GaN [P63mc, #186], at the lattice parameters of NbN
functional: r²SCAN+SOC
computed direct band gap: 0.860 eV
experiment: unstrained GaN (hexagonal, P63mc): band gap = 3.36 eV (300 K)

SnSi5Ge6 [Pmm2, #25]
functional: DFT-HSE06
remark: doubtful: the step to a band edge, which was taken from another method's bands, may not hold here
computed direct band gap: 0.873 eV